clean (0001) facet of Ru, H2O adsorbed on a full inhibitor layer of (diethylamino)trimethylsilane (bound by SiMe3(NEt2) → SiC7H18N* + ½ H2; 1.9 per nm²), surface cell area 1.57 nm² by optB88-vdW//r2SCAN+rVV10 (remark: r2SCAN+rVV10 missed its lab check on layers' densities and losses; includes a rearrangement of the surface) → non-dissociative adsorption energy (negative if bound) -0.16 eV
m-ZrO2(-111) hydroxylated with 4.5 bridging OH nm⁻², (benzene)(1,3-cyclohexadiene)ruthenium adsorbed, surface cell area 1.33 nm² by HSE06-D3(BJ)//r2SCAN+rVV10 (remark: not checked against measurements) → non-dissociative adsorption energy (negative if bound) -1.20 eV